Computed values

crystal  case  theory  remark  Hf 4f7/2 BE (vs. E_vac of the adsorbate-free surface, one-point calibration to experiment) [eV]
hydroxylated (-111) surface of monoclinic HfO₂ with 2.3 terminal and 2.3 bridging OH groups per nm²  Hf atom (in Br2HHfO; bonded to O and 2 Br, and to 3 O of the surface) of the adsorbed product of the step O-HfBr3* + H2O → O-HfBr2(OH)* + HBr (earlier: HfBr4 binds at O-H and loses Br as HBr), adsorbed at an areal density of 0.76/nm²  r2SCAN ΔSCF on r2SCAN+rVV10 geometries  its lab check passed, but had no case like this; its calibration, in a metal, may not carry over; the product may have lower forms; less sure for a transition metal in a compound  21.80